Calculated properties

Ta-for-Ru substitution in amorphous Ru₅₀Ti₅₀, site-averaged
functional: PBEsol on r2SCAN geometries
remark: not checked against measurements; a learned potential made the glass; only 2 sites gave a value; sites were chosen for an easy hop of the host's atom
ΔE‡ for the hop into a neighboring Ru vacancy: 0.61 eV